DFT results

formula & case & functional & Hirshfeld spin population on the acetonitrile ligand \\
\hline
gaseous MoCl3(NCMe)⁻ & quintet, anion of: (acetonitrile)trichloromolybdenum & ωB97X-D3(BJ) & 0.18 \\
gaseous NiCl2(NCMe)⁺ & doublet, cation of: (acetonitrile)dichloronickel & ωB97X-D3(BJ) & 0.03 \\